Computed values

| Compound | System | Theory | Remark | Harmonic wavenumber (intensity-weighted mean) [cm-1] |
|---|---|---|---|---|
| α-cristobalite SiO2(101) surface with 4.9 single silanol groups per nm² | band of the rock of CH3 bonded to N (mixed with the antisymmetric N-C stretch of CH3 bonded to N; the 3rd highest in wavenumber of 3 such; 6 modes per cell) at the reacting site after the step La-O-H* + Hf(NMe2)4 → La-O-Hf(NMe2)3* + HNMe2 (earlier: LaCp3 binds at O-H and loses Cp as CpH, then H2O replaces the grafted group's Cp with OH, releasing CpH (twice)), A_cell = 1.6 nm² | GGA-PBEsol | such values missed their lab check in r2SCAN+rVV10; another conformer than in r2SCAN+rVV10; other bonds also changed, which the equation doesn't show; the product may have lower forms | 1039 |